Simulation summary

H2 adsorbed on Al/Co-terminated CoAl(110) precovered with 6.6 H per nm², 0.91 nm² cell | rev-vdW-DF2 (remark: a stray imaginary mode, so a lower structure may lie near; an adsorbed state may be short-lived; only a state on top of the layer, and a chemisorbed one may have been missed) | intramolecular H–H bond length of the adsorbed species 0.75 Å
H2 adsorbed on (211)-oriented iridium after prior adsorption of 2.2 C₅H₅ groups per nm², periodic surface cell of 1.82 square nanometres | rev-vdW-DF2 (remark: it may split as it lands) | intramolecular H–H bond length of the adsorbed species 0.76 Å